Calculated properties

crystal	symmetry	system	theory	remark	result	experiment
niobium pentoxide	Pbam, orthorhombic	-	SevenNet-0+D3(BJ) (machine-learned potential)	doubtful: it relaxed to a cell whose proportions differ from the given one's by over 8%	ΔH_f -2.4 eV/atom	Nb2O5 (phase not stated): formation enthalpy -455.2 kcal/mol (298 K, combustion calorimetry)
GeHf2N4	P2_1/m, monoclinic	-	GGA-PBEsol	-	ρ_calc 7.960 g/cm3; nearest-neighbor distance averaged over all atoms 1.941 angstrom; length of lattice vector a 7.911 angstrom; b lattice parameter 3.349 angstrom; lattice parameter c 8.595 angstrom; angle between the a and c axes of the conventional cell 117.1 degrees	-
V2CSi	R-3m	-	GGA-PBEsol	-	mean atomic volume 11 Å^3/atom	-
Li4C2PN3	Amm2, orthorhombic	(110) slab, t_film = 4.0 Å	GGA-PBEsol	-	E_surf 0.1 J m⁻²	-
Sn13Rh4Ca3	Pm-3n, cubic	-	r²SCAN	-	ΔH_f -0.5 eV/atom	-
B4 magnesium oxide	-	(10-10) slab, t_film = 8.6 Å	SevenNet-0+D3(BJ) (machine-learned potential)	-	E_surf 1.6 J m⁻²	MgO (Fm-3m): mean surface energy 1 J/m² (298 K)
sodium sulfate-V	-	-	HSE03	-	computed direct band gap 6.766 eV	-
Li9Sb2As	Cmcm, orthorhombic	-	AM05	-	mean atomic volume 18 Å^3/atom	-